Simulation summary

* Cs2HgF4 (001) (space group I4/mmm), film thickness 7.1 Å: r2SCAN γ_surf 0.2 J/m2
* Ta2NbRu2Cu (110) (space group P4mm), film thickness 4.3 Å: r2SCAN γ_surf 2.3 J/m2
* YNbIr2Sb2 (space group Pmn21), (010) surface, 9.0 Å film: PET-MAD-S 1.6+D3(BJ) (machine-learned potential) γ_surf 1.5 J/m2
* Nb3Ga2C (001) (space group P4132), film thickness 3.5 Å: PET-OMAD-S (machine-learned potential) γ_surf 2.6 J/m2
* AuCu3Sn4 (10-10) (space group P-3m1), film thickness 3.6 Å: r2SCAN γ_surf 0.6 J/m2
* Ga2Ti2O7 (space group P21/c), (010) surface, 14.7 Å film: r2SCAN+D3(BJ)-ATM γ_surf 1.2 J/m2
* Rb2PdF3Br (110) (space group Amm2), film thickness 3.6 Å: HISS (remark: doubtful: it includes the strain energy of another functional's geometry) γ_surf 0.1 J/m2
* Y3C2 (space group R-3m), (11-20) surface, 9.0 Å film: HSE06 (remark: doubtful: it includes the strain energy of another functional's geometry) γ_surf 1.6 J/m2
* anti-B-sesquioxide-type Mg3N2 (001), film thickness 10.6 Å: r2SCAN+rVV10 (remark: doubtful: it includes the strain energy of another functional's geometry) γ_surf 2.6 J/m2
* Ir2Ni5Ga (110) (space group Fmmm), film thickness 10.4 Å: vdW-DF2 (remark: doubtful: it includes the strain energy of another functional's geometry) γ_surf 1.1 J/m2
* Mn2Fe3Al4 (space group P-3m1), (10-10) surface, 3.5 Å film: r2SCAN (remark: doubtful: it includes the strain energy of another functional's geometry) γ_surf 2.0 J/m2
* MgPb2Se3 (10-10) (space group P-3m1), film thickness 10.8 Å: WC (remark: doubtful: it includes the strain energy of another functional's geometry) γ_surf 0.6 J/m2